Calculated properties

[DFT-r2SCAN] Mo2O5Si (C2, No. 5): ρ = 5.36 g/cc, energy relative to competing phases = 34 meV atom⁻¹, cohesive energy = 6.05 eV/atom, DOS at the Fermi level = 0.08 per eV per atom
[DFT-r2SCAN] magnesium zinc telluride Mg2ZnTe3 (Cmc2_1, No. 36): bulk modulus = 41 GPa
[DFT-r2SCAN] TiW2Ni (Pmmm): volume per atom = 14.7 Å^3/atom
[DFT-r2SCAN] PrCoH (I41/amd): volume per atom = 17.2 Å^3/atom
[DFT-r2SCAN] Al5N4 (P-3m1): ΔEf = -1.12 eV/atom
[DFT-r2SCAN] Cl2Li4O (I4/mmm, No. 139): magnetic moment = 0.00 μ_B/atom
[DFT-HSE06] Al3Ba2La4O18Ti2W (P-3, No. 147): ΔEf = -3.17 eV/atom
[r2SCAN+rVV10] bismuth telluride BiTe3 (R-3m, No. 166): ΔEf = -0.14 eV/atom
[DFT-r2SCAN] niobium carbide Nb8C (P-1, No. 2): volume per atom = 16.8 Å^3/atom
[r2SCAN+rVV10] zirconium molybdenum oxide ZrMo2O7 (P2_1/c, No. 14) (remark: the magnetic order is undecided): magnetic moment = 0.01 μ_B/atom
[DFT-r2SCAN] Ca3Co5Al2Si5 (Pmm2): volume per atom = 15.4 Å^3/atom
[r2SCAN+U+rVV10] nickel tin oxide Ni2SnO5 (P-1, No. 2) (remark: the magnetic order is undecided): max. atomic moment = 1.64 μB, magnetisation μ0M = 0.42 T, magnitude of the spin polarization at the Fermi level = 100 %, energy of the lowest non-ferromagnetic order relative to the ferromagnetic state = 1 meV per magnetic atom
[HSE06 with spin-orbit coupling] bismuth bromide BiBr (P-3m1, No. 164): offset of the lowest direct bandgap above the fundamental bandgap (HSE06 hybrid functional with spin–orbit interaction) = 0.24 eV, HSE06 energy gap without minus with spin-orbit interaction = -0.96 eV, non-SOC HSE06 bandgap = 0.00 eV
[DFT-r2SCAN] scandium nickel rhodium silicide Sc6Ni8Rh8Si7 (Fm-3m, No. 225): bulk modulus = 183 GPa
[DFT-r2SCAN] intermetallic Fe2CoCu (P4/mmm, No. 123): ΔEf = 0.03 eV/atom
[r2SCAN+rVV10] barium magnesium antimonide BaMgSb2 (Pnma, No. 62), (310)-oriented surface: workfunction = 3.93 eV